Compound, Symmetry, Theory, Remark, ΔH_f [eV atom⁻¹]
Hf₄CN₃, Cmmm, TPSS, doubtful: it includes the strain energy of another functional's geometry, -1.7
Li₉Ge₄, P6₃/mmc, GGA-PBE, -, -0.3
Mo₂WO₉, P-3m1, GGA-PBEsol, -, -2.0
PbHgS₂, R3m, r2SCAN+D3(BJ), doubtful: it includes the strain energy of another functional's geometry, -0.4